Simulation summary

Calculations on the (100) surface of TiSnSb (Fddd, orthorhombic) (d_slab = 8.2 Å) with HSE12 yield a computed electronic band gap of 0.00 eV.
With r²SCAN+SOC, we obtain for the (100) surface of Ti2Pd2In (P4/mbm, tetragonal) (d_slab = 14.7 Å) a vacuum work function of 3.90 eV.
With HSE06, we obtain for Sc4Hf4BiAs3 (I4mm, tetragonal) (remark: doubtful: it includes the strain energy of another functional's geometry) a formation enthalpy of -0.83 eV atom⁻¹.
Calculations on the (100) surface of InAl4PSb4 (I-4) (4.8 Å film) with PBEsol yield an E_surf of 0.89 J m⁻².
With r²SCAN+SOC, we obtain for a Nb-for-Hf substitution in ScHf2Co4Si4 (C2/m, monoclinic) (1 of 6 replaced) a N(E) within ~0.4 eV of E_F of 0.588 states/eV per atom.
Calculations on CaNiRuGe2 (I-4m2, tetragonal) with optB86b-vdW yield a N(E) within ~0.2 eV of E_F of 0.383 states/eV per atom.
Calculations on the (10-11) surface of Ti3In2 (R-3m) (11.7 Å film) with r2SCAN (remark: doubtful: it includes the strain energy of another functional's geometry) yield an E_surf of 1.48 J m⁻².
Calculations on the (11-20) surface of La2PtPd (R-3m, rhombohedral) (d_slab = 8.4 Å) with HSE06 (remark: doubtful: it includes the strain energy of another functional's geometry) yield an E_surf of 0.94 J m⁻².
With r2SCAN, we obtain for SrAuSn (P-6m2) an a of 4.826 Å, a c lattice constant of 4.057 Å, a density of 8.182 g/cm3, a mean NN distance of 3.007 Å and an average nearest-neighbor distance around Au (CN = 3) of 2.786 Å.
With HSE06, we obtain for NbRh8 (I4/mmm) a computed electronic band gap of 0.00 eV.
Calculations on a neutral S-on-Cd antisite (next to 1 S and 3 Se) in Cd5ZnS2Se4 (P31m) (36-atom cell) with WC yield a total spin moment m_s of the cell of 2 μ_B and a largest atomic spin magnetic moment of 0.842 μ_B.
Calculations on the neutral Pt vacancy (next to 5 Pd and 7 Pt) in Pt4Pd3 (Immm, orthorhombic) (35-site supercell) with r²SCAN+SOC yield a N(E) within ~0.4 eV of E_F of 1.427 states/eV per atom.
With r2SCAN, we obtain for the (100) surface of TaRuAu (I4mm, tetragonal) (d_slab = 13.2 Å) an E_surf of 2.65 J m⁻².
With r²SCAN+D3(BJ), we obtain for V2MoSe6 (C2/m, monoclinic) a computed electronic band gap of 0.00 eV.
Calculations on Sc3Se (I-4, tetragonal) with HISS yield a N(E) within ~0.4 eV of E_F of 0.784 states/eV per atom.
With PBEsol, we obtain for a Ga-for-Cu substitution in tetragonal SrCuO2 (1 of 8 replaced) a N(E) within ~0.4 eV of E_F of 0.156 states/eV per atom.